Calculated properties

monoclinic AgO, at 600 K by r²SCAN → a-axis lattice thermal conductivity of a single 100 nm grain 2.8 W/m-K, lattice contribution to the thermal conductivity along b within one grain of size 100 nm 2.1 W/m-K, κL ∥ c (within one 100 nm grain) 3.4 W/m-K
In2AlN3 in Cmc21, at 300 K by r²SCAN → a-axis lattice thermal conductivity of a single 100 nm grain 11 W/m-K, lattice contribution to the thermal conductivity along b within one grain of size 100 nm 14 W/m-K, κL ∥ c (within one 100 nm grain) 17 W/m-K
Mn4SiO7 in P63, at 300 K by r²SCAN+U → a-axis lattice thermal conductivity of a single 100 nm grain 2.2 W/m-K, lattice contribution to the thermal conductivity along b within one grain of size 100 nm 2.2 W/m-K, κL ∥ c (within one 100 nm grain) 5.3 W/m-K
RbNa2Au3As2 in R-3m, at 300 K by r²SCAN+rVV10 → a-axis lattice thermal conductivity of a single 100 nm grain 0.57 W/m-K, lattice contribution to the thermal conductivity along b within one grain of size 100 nm 0.57 W/m-K, κL ∥ c (within one 100 nm grain) 0.47 W/m-K
ZnInAsSe in R3m, at 300 K by r²SCAN+rVV10 → a-axis lattice thermal conductivity of a single 100 nm grain 5.3 W/m-K, lattice contribution to the thermal conductivity along b within one grain of size 100 nm 5.3 W/m-K, κL ∥ c (within one 100 nm grain) 4.2 W/m-K
Ag2MnSiSe4 in Pmn21, at 300 K by r²SCAN+rVV10 → a-axis lattice thermal conductivity of a single 100 nm grain 0.49 W/m-K, lattice contribution to the thermal conductivity along b within one grain of size 100 nm 0.34 W/m-K, κL ∥ c (within one 100 nm grain) 0.43 W/m-K
BaGe2As2 in P42mc, at 600 K by r²SCAN+rVV10 → a-axis lattice thermal conductivity of a single 100 nm grain 0.67 W/m-K, lattice contribution to the thermal conductivity along b within one grain of size 100 nm 0.67 W/m-K, κL ∥ c (within one 100 nm grain) 0.64 W/m-K
InPSeS3 in P1, at 600 K by r²SCAN+rVV10 → a-axis lattice thermal conductivity of a single 100 nm grain 0.98 W/m-K, lattice contribution to the thermal conductivity along b within one grain of size 100 nm 0.98 W/m-K, κL ∥ c (within one 100 nm grain) 1.1 W/m-K
YCuS2 in P2/m, at 300 K by r²SCAN → a-axis lattice thermal conductivity of a single 100 nm grain 1.3 W/m-K, lattice contribution to the thermal conductivity along b within one grain of size 100 nm 2.2 W/m-K, κL ∥ c (within one 100 nm grain) 1.4 W/m-K
Sr2InOsO6 in P21/c, at 300 K by r²SCAN → a-axis lattice thermal conductivity of a single 100 nm grain 3.0 W/m-K, lattice contribution to the thermal conductivity along b within one grain of size 100 nm 2.9 W/m-K, κL ∥ c (within one 100 nm grain) 3.1 W/m-K
Cr2TiO4 in I41/amd, at 600 K by r²SCAN+U → a-axis lattice thermal conductivity of a single 100 nm grain 5.0 W/m-K, lattice contribution to the thermal conductivity along b within one grain of size 100 nm 5.0 W/m-K, κL ∥ c (within one 100 nm grain) 0.79 W/m-K
P2TeSe6 in R3, at 300 K by r²SCAN+rVV10 → a-axis lattice thermal conductivity of a single 100 nm grain 1.0 W/m-K, lattice contribution to the thermal conductivity along b within one grain of size 100 nm 1.0 W/m-K, κL ∥ c (within one 100 nm grain) 0.40 W/m-K
YBiTe3 in R3m, at 600 K by r²SCAN+rVV10 → a-axis lattice thermal conductivity of a single 100 nm grain 1.1 W/m-K, lattice contribution to the thermal conductivity along b within one grain of size 100 nm 1.1 W/m-K, κL ∥ c (within one 100 nm grain) 0.29 W/m-K
Mg6Ge2Si in Immm, at 600 K by r²SCAN → a-axis lattice thermal conductivity of a single 100 nm grain 2.9 W/m-K, lattice contribution to the thermal conductivity along b within one grain of size 100 nm 2.8 W/m-K, κL ∥ c (within one 100 nm grain) 2.5 W/m-K
CsNdZnTe3 in Cmcm, at 300 K by r²SCAN+rVV10 → a-axis lattice thermal conductivity of a single 100 nm grain 1.3 W/m-K, lattice contribution to the thermal conductivity along b within one grain of size 100 nm 0.33 W/m-K, κL ∥ c (within one 100 nm grain) 0.78 W/m-K
CaAl4O7 in C2/c, at 600 K by r²SCAN → a-axis lattice thermal conductivity of a single 100 nm grain 2.9 W/m-K, lattice contribution to the thermal conductivity along b within one grain of size 100 nm 2.8 W/m-K, κL ∥ c (within one 100 nm grain) 3.8 W/m-K
Y6PtO12 in R-3, at 300 K by r²SCAN → a-axis lattice thermal conductivity of a single 100 nm grain 2.9 W/m-K, lattice contribution to the thermal conductivity along b within one grain of size 100 nm 2.9 W/m-K, κL ∥ c (within one 100 nm grain) 3.3 W/m-K
Zn3WN4 in I-42m, at 300 K by r²SCAN → a-axis lattice thermal conductivity of a single 100 nm grain 17 W/m-K, lattice contribution to the thermal conductivity along b within one grain of size 100 nm 17 W/m-K, κL ∥ c (within one 100 nm grain) 15 W/m-K
PbFCl-type CaHCl in P4/nmm, at 300 K by r²SCAN → a-axis lattice thermal conductivity of a single 100 nm grain 5.3 W/m-K, lattice contribution to the thermal conductivity along b within one grain of size 100 nm 5.3 W/m-K, κL ∥ c (within one 100 nm grain) 3.1 W/m-K
RuAsTe in P21/c, at 600 K by r²SCAN → a-axis lattice thermal conductivity of a single 100 nm grain 6.8 W/m-K, lattice contribution to the thermal conductivity along b within one grain of size 100 nm 7.5 W/m-K, κL ∥ c (within one 100 nm grain) 7.5 W/m-K
BaTe2 in I4/mcm, at 300 K by r²SCAN+rVV10 → a-axis lattice thermal conductivity of a single 100 nm grain 1.3 W/m-K, lattice contribution to the thermal conductivity along b within one grain of size 100 nm 1.3 W/m-K, κL ∥ c (within one 100 nm grain) 1.3 W/m-K
CaNi2O3(O2) in Pmmn, at 300 K by r²SCAN+U → a-axis lattice thermal conductivity of a single 100 nm grain 8.1 W/m-K, lattice contribution to the thermal conductivity along b within one grain of size 100 nm 6.7 W/m-K, κL ∥ c (within one 100 nm grain) 2.9 W/m-K
PrSc3(BO3)4 in C2/c, at 600 K by r²SCAN → a-axis lattice thermal conductivity of a single 100 nm grain 1.9 W/m-K, lattice contribution to the thermal conductivity along b within one grain of size 100 nm 2.3 W/m-K, κL ∥ c (within one 100 nm grain) 1.6 W/m-K
Sr3Ga3NbSi2O14 in P321, at 300 K by r²SCAN → a-axis lattice thermal conductivity of a single 100 nm grain 1.4 W/m-K, lattice contribution to the thermal conductivity along b within one grain of size 100 nm 1.4 W/m-K, κL ∥ c (within one 100 nm grain) 2.1 W/m-K